At the r2SCAN meta-GGA level, the (010) surface of Ba2HgAsSb (space group P21/m) (9.4 Å film) shows a valence band maximum below the vacuum level of 3.9 eV.